Computed values

formula, system, theory, remark, "ΔEB(O 1s, initial state) with respect to the pristine-film O average [eV]", "O 1s BE shift (initial state only, same atom, defective minus pristine) [eV]"
amorphous In-Ga-Zn oxide (In:Ga:Zn = 2:1:2), "O atom (bonded to 2 In, 1 Ga and 1 Zn; 2.69 Å from the defect) at an O vacancy (charge +2; the missing O was bonded to 2 In, 1 Ga and 1 Zn; nearest metals Zn at 2.0 Å, Ga at 2.5 Å, In at 2.6 Å, In at 2.7 Å and Ga at 2.8 Å)", r²SCAN, "not checked against measurements; a learned potential made the glass; without the cell's charged background, about 0.2 eV higher per unit of positive charge; with the core hole its sign may differ", 0.58, 0.45